{"formula": "Ga2BaAs2", "sg": "I4/mmm, tetragonal", "xc": "DFT (r2SCAN)", "crystal density [g/cc]": 5.61, "energy above the convex hull of competing phases [meV per atom]": 233, "cohesive energy per atom [eV/atom]": 3.27, "total density of states (TDOS) at EF [per eV per atom]": 0.30, "experimental value": "Ga2BaAs2 (phase not stated): density = 5.53 g/cm³ (200 K, calculated from X-ray cell)"}